According to HSE06, interstitial H in amorphous In-Ga-Zn oxide (In:Ga:Zn = 5:1:6) (mean over sites) (remark: a learned potential made the glass; not checked against measurements; some of its traps are shallow in r2SCAN, and may ionise in a larger cell) has a hydride-to-hydroxyl conversion energy at charge -1 with two electrons trapped beside the OH of -0.49 eV. At the r²SCAN+rVV10 level, (cyclopentadienyl)tris(dimethylamido)hafnium adsorbed on a full inhibitor layer of butyl(dimethylamino)dimethylsilane (bound by SiMe2(nBu)(NMe2) → SiC8H20N* + ½ H2; 2.0 per nm²), less one molecule per cell, on bare W(110) slab (lateral cell area: 1.48 nm²) (remark: not checked against measurements; it binds more strongly between the inhibitors) shows an E_ads of the molecule (negative = bound) of -0.98 eV. According to r²SCAN+rVV10, a Cl atom (in BCl2; bonded to B, and to Mo of the surface) of reacted BCl3 (split into BCl2 (on Mo and O) and Cl (on Mo)) on half-monolayer (2×1) phase of O in triply coordinated sites on Mo(110) (surface concentration Γ = 0.89 nm⁻²) (remark: other products may be lower) has a Cl-B bond distance of 1.83 angstrom, a bond length between adsorbate Cl and surface Mo of 2.65 angstrom and a vertical position with respect to the top non-H surface atom prior to adsorption of 1.4 angstrom. At the LAK level, Zr₂CuGe₄ (Cmcm) (r2SCAN-optimized geometry with lattice parameters c < a < b) shows a ballistic-limit conductance per cross-sectional area, current crossing the (001) plane of 0.365 ×10¹⁵ S/m², a ballistic-limit conductance per cross-sectional area, current crossing the (100) plane of 0.395 ×10¹⁵ S/m², a ballistic-limit conductance per cross-sectional area, current crossing the (010) plane of 0.179 ×10¹⁵ S/m², a ballistic-limit conductance per cross-sectional area, current crossing the (110) plane of 0.394 ×10¹⁵ S/m², a ballistic-limit conductance per cross-sectional area, current crossing the (101) plane of 0.345 ×10¹⁵ S/m² and a ballistic-limit conductance per cross-sectional area, current crossing the (011) plane of 0.365 ×10¹⁵ S/m². According to r²SCAN + T-matrix and Boltzmann transport, Cd_Zn in ZnTe (zinc telluride) (neutral, defect concentration 1 × 10²⁰ cm⁻³) (remark: this method missed its lab check; a lower structure may have been missed; this charge state may not be the stable one) has a κL (300 K, boundary MFP 20 nm) of 2.71 W/mK, a κL (300 K, boundary MFP 100 nm) of 5.50 W/mK and a κL (300 K, boundary MFP 1000 nm) of 10.5 W/mK. According to r²SCAN+rVV10, tetragonal PbTiO₃ with a 180° domain wall parallel to (100) (in-plane strain η1 = η2 = +2% (Voigt), polar axis along 3) has an average bond length of Ti in the domain interior of 2.005 angstrom, an average bond length of Pb in the domain interior of 2.838 angstrom, a ⟨d(Ti)⟩ at the DW of 2.002 angstrom and a ⟨d(Pb)⟩ at the DW of 2.829 angstrom. According to PBEsol, rocksalt-structured Al₀.₆₇Sc₀.₃₃N with substitutional Si (12.5% of cation sites) and charge-compensating cation vacancies (4.17% of cation sites) (0 GPa, Al₂₄Sc₁₆Si₆N₄₈ quasirandom supercell, single configuration) (remark: the same calculation in r2SCAN+rVV10 missed its lab check) has a total energy relative to the wurtzite structure of 80.6 meV per formula unit. At the rev-vdW-DF2 level, the reaction CH3CCH* → CH3CC* + H* on Si-terminated MnP-type RhSi(011) (axes b < a < c) (remark: not checked against measurements) shows an energy change of the surface reaction, each species adsorbed on its own of 0.60 eV. According to ωB97M-V//ωB97X-D3(BJ), dissociative electron capture by gaseous HfCl₄(AsH₃) to form the HfCl₄⁻ anion and neutral AsH₃ (remark: not checked against measurements) has a 0 K thermochemical threshold energy of -0.90 eV. At the B3LYP-D4/C-PCM level, the second intermediate in the aqueous cleavage of the P-O bond of PO(OH)2-OSi(OH)3 (a cluster model of phosphosilicate glass) by water (3 further explicit waters, in pure water, associative path; at this point: adduct) shows a P-O bond distance (bond to the leaving group) of 1.702 angstrom. At the optB86b-vdW level, bilayer H-MoTe₂ with 3R-type AbA BcB stacking (0.5 GPa out-of-plane compression, bottom-to-top site notation, anions capitalized) (remark: not checked against measurements; sensitive to the choice of valence shells) shows a distance from the top atomic plane of the lower layer to the bottom atomic plane of the upper layer of 3.366 angstrom. According to rev-vdW-DF2, MoO2Br2 adsorbed on Si-terminated hexagonal MoSi2(10-11) (remark: this method missed its lab check) has a binding energy to the surface (negative if bound) of -3.40 eV and a formation energy ΔEf with respect to solid molybdenum and gaseous HBr, H₂O and H₂ of -4.04 eV. At the r²SCAN+rVV10 level, one He atom in amorphous SiO2 of low density (remark: not checked against measurements; the glass is a bond-switching model; in some cells what the saddle joins is unconfirmed, or the top is approximate, as no saddle converged) shows an activation energy for permeation, from the gas phase to the top of the easiest path through the glass (median of 5 cells) of -0.01 eV, a zero-point-corrected permeation barrier (maximum along the most favorable pathway through the glass, referenced to the isolated gas-phase species, median of 5 simulation cells) of 0.00 eV, an energy barrier for diffusion along the easiest path through the glass (highest point minus lowest-energy site, median of 5 supercells) of 0.03 eV and an E_top − E_site for diffusion, ZPE included (highest point of the easiest path through the glass above the lowest-energy site, 5-cell median) of 0.03 eV. According to harmonic transition-state theory on rev-vdW-DF2, the reaction CH3CHCH* → CH3CCH* + H* on Al-terminated RuAl(100) (remark: this method missed its lab check on barriers) has a log10 of the rate constant of the forward reaction in s⁻¹ at 200 °C of 1.9, a log10 of the rate constant of the forward reaction in s⁻¹ at 300 °C of 3.6 and a log10 of the rate constant of the forward reaction in s⁻¹ at 400 °C of 4.8. At the B2GP-PLYP-D3(BJ)//ωB97X-D3(BJ) level, the gas-phase ion-pair formation e⁻ + BCl(NMe2) → BCl⁻ + NMe2⁺ + e⁻ (remark: not checked against measurements; a ground state's spin is unsure; the ion is taken intact, though it has a lower isomer) shows a 0 K thermochemical threshold energy of 12.66 eV. At the r²SCAN+rVV10 level, the reaction SbH3(g) → SbH2* + H* (dissociative adsorption) at the two atoms of one dimer (bare Si and bare Si) on otherwise passivated Si(001)-(2×1):Cl surface (periodic cell with a 2.36 nm² cross section) shows a TS bond length of the new Sb-Si bond of 2.60 angstrom, a TS bond length of the new H-Si bond of 2.27 angstrom, a saddle-point distance R(Sb···H) of the bond broken in the reaction of 1.79 angstrom and a transition-state ν_imag (lower bound) of 755 1/cm. At the r²SCAN+rVV10 level, Ce-alloyed polar Pca2₁ HfO₂ with Ce on 37.5% of cation sites (unstressed, one Hf₂₀Ce₁₂O₆₄ special quasi-random structure, single-domain, long axis labelled 1, positive 3 along the polarization relative to the fluorite parent phase) (remark: the polar phase is strongly distorted; functionals disagree widely) shows a clamped-ion term e33^(0) of 0.47 C/m2 and an internal-strain contribution to the piezoelectric constant e33 of 0.40 C/m2. According to HSE06, wurtzite GaN with Be on 8.33% of the cation sites and Ti on 8.33% of the cation sites (stress-free, one quasi-random Ga40Be4Ti4N48 cell, single domain) (remark: not checked against measurements) has an elastic stiffness constant C11 of 350 GPa, an elastic stiffness constant C12 of 133 GPa, an elastic stiffness constant C13 of 104 GPa, an elastic stiffness constant C33 of 367 GPa and an elastic stiffness constant C44 of 95 GPa. At the optB88-vdW//r²SCAN+rVV10 level, the reaction [C6H6N]* + Ru(PhEt)(Et-chd) → [C6H6N]Ru(PhEt)* + Et-chd (Ru(PhEt)(Et-chd) = (1-ethyl-1,4-cyclohexadiene)(ethylbenzene)ruthenium) at a full inhibitor layer of aniline (bound by aniline → C6H6N* + ½ H2; 1.9 per nm²), less one molecule per cell, on bare Ru(0001) (1.57 nm² cell) (remark: not checked against measurements; a spectator ligand has slipped on or left its metal) shows a ΔE, separated reactants → adsorbed products of -2.06 eV. According to r2SCAN, a Ga atom (bonded to 4 O; 2.65 Å from the defect) at interstitial H (charge +1; as a hydroxyl; nearest metals Zn at 2.5 Å, Ga at 2.5 Å, Zn at 2.5 Å, Ga at 2.7 Å and Zn at 3.0 Å) in low-density a-InGaZnO₄ (ρ = 5.53 g/cm³) (remark: not checked against measurements; a learned potential made the glass; without the cell's charged background, about 0.2 eV higher per unit of positive charge; with the core hole its sign may differ) has a Ga 1s XPS binding energy shift (initial-state approximation) referenced to the mean of all Ga sites in the defect-free film of 0.36 eV and an initial-state Ga 1s core-level binding energy shift relative to the same atom in the defect-free structure of 0.26 eV. At the PBEsol level, Ti₂P (P-62m) (crystal structure from r2SCAN) shows a mean Fermi velocity vF of 1.99 ×10⁵ m/s. According to r²SCAN+rVV10, the band of the C-H stretch of CH bonded to three C (mixed with the motion of the slab's own bonds; 16 modes per cell) on diamond(111) with each topmost C atom bonded to one H atom (lateral cell size 0.9 nm²) has a mean bond distance of the stretching bonds of 1.106 angstrom and a Cartesian interatomic force constant along the bond of 26.4 eV/Å². According to ωB97X-D3(BJ), gaseous Te(NMe2)2⁻ (doublet, anion of: bis(dimethylamido)tellurium) has a distance from the tellurium centre to a ligand nitrogen atom of 2.206 angstrom and a N–Te–N valence angle of 155 °. At the rev-vdW-DF2 level, the RhCl₂/Rh(211) adsorption system shows a net QTAIM charge on the adsorbate of -0.55 e, an adsorption-induced work function change at a coverage of one adsorbate per 1.07 nm² of 0.09 eV and a highest unscaled harmonic adsorbate frequency ω_max of 243 1/cm. At the HSE06 on r²SCAN geometries level, a Zn atom (bonded to 4 O; 3.55 Å from the defect) at an O vacancy holding one H (charge +1; as H on metal; the missing O was bonded to 4 In and 1 Zn; nearest metals Zn at 1.9 Å, In at 2.4 Å, In at 2.6 Å, In at 2.8 Å and In at 2.8 Å) in amorphous In-Zn oxide (In:Zn = 5:1) (remark: such values missed their lab check; a learned potential made the glass) shows a nuclear quadrupole coupling constant C_Q of ⁶⁷Zn of 18.1 MHz. According to HSE06, Ru_In in bixbyite indium oxide (Ia-3) (charge +2, spin 3/2, on the In site with 6 O at a mean 2.18 Å, about S6 symmetry, nucleus: O with 4 In at 2.11 to 2.25 Å, 4.01 Å from the atom with the most spin, mean of 6 alike) has a ¹⁷O HFC principal value Aii (lowest in magnitude) of -0.19 MHz, a principal component of A(¹⁷O) with the second-largest magnitude of -0.30 MHz, an oxygen-17 hyperfine interaction tensor eigenvalue farthest from zero of -1.24 MHz and a core-polarisation term of the isotropic ¹⁷O HFCC of 0.18 MHz. According to TASK on r²SCAN geometries, the (0001) I2 intrinsic stacking fault in ZnO (zinc oxide) (P6₃mc) (3% out-of-plane compression, with work against the resulting constant stress counted in the energy, periodic array with 51 Å spacing) (remark: not checked against measurements) has a calculated bandgap of the fault-free crystal of 2.303 eV. According to r²SCAN+rVV10, a top Hf atom (originally bonded to 6 F) carrying 4 hfac (the surface has 4 F fewer) on amorphous form of HfOF₂ (lateral cell area of 1.39 nm²) (remark: a state may be metastable; crowded by its periodic images; one site of one small amorphous model) has a net Bader charge on the Hf atom of 2.85 e, a net Bader charge of all ligands of -2.82 e, an outward shift of the Hf atom of 2.64 angstrom, a shortest bond length between the Hf atom and the surface of 2.11 angstrom and a number of surface bonds retained by the Hf atom of 1. At the PBE0-D3(BJ) level, the gas-phase reaction Cr(CO)5(PF3) → Cr(CO)5 + PF3 (remark: this method missed its lab check) shows a reaction enthalpy for bond cleavage at 298 K of 174.6 kJ/mol and a ΔrS(298 K, 1 bar) of 164 J/(mol K). According to HSE06 ΔSCF on r²SCAN+rVV10 geometries, a C atom (bonded to 3 H and Al, and to Hf of the surface) of intact adsorbed AlMe2(OiPr) on OH-terminated m-HfO₂(-111) (terminal OH: 2.3 nm⁻², bridging OH: 2.3 nm⁻²) (surface concentration Γ = 0.76 nm⁻²) (remark: not checked against measurements) has a C 1s binding energy shift relative to C bonded to 3 H and Al in gas-phase AlMe2(OiPr) of -1.50 eV. According to r²SCAN-D4/SMD//B3LYP-D4, the aqueous oxidation of the Ge-H bond of Ge(GeH3)F2-H (a cluster model of germanium) by HO2⁻ (3 further explicit waters, etchant at 1 mol/L, multistep oxidation) (remark: this method missed its lab check) has a Gibbs energy change ΔG for forming the prereaction complex from the separated reactants at 25 °C of 19.2 kJ/mol, a ΔGIM relative to the sum of the isolated reactants (adduct intermediate, T = 25 °C) of -32.2 kJ/mol, a free energy of the second transition state (H–O bond forming, Ge–H and O–O bonds breaking, hydrogen transfer) with respect to the isolated reactants at 25 °C of 33.0 kJ/mol and a free energy of the product complex with respect to the isolated reactants at 25 °C of -428.3 kJ/mol. According to r2SCAN, interstitial F in amorphous In-Ga-Zn oxide (In:Ga:Zn = 2:3:1) (Fermi level at the conduction band minimum, against ½F2) (remark: a learned potential made the glass; not checked against measurements) has a standard deviation of the site-dependent formation energy for the charge state q = -1 of 0.30 eV.